First-principles data

Li2Ni3CuGe2 (space group R3m) | r2SCAN | shear modulus 63 GPa | Young's modulus 164 GPa